Crystal & Case & Method & Upward displacement of the SiH$_2$ after 139.02 fs [angstrom] \\
\hline
HBr/Si(100) at a coverage of 5.1 HBr per nm² (starting from the clean p(2×2) buckled-dimer surface) & recoil ejection of SiH2 from the surface, single trajectory, recoil energy 6.18 eV, whole SiH$_2$ group kicked along the outward surface normal, 2 Si–Si bonds to the surface, group's Si atom 2.05 Å below the topmost atom, 1.18 nm² cell, 0 K & r2SCAN molecular dynamics & 3.52 \\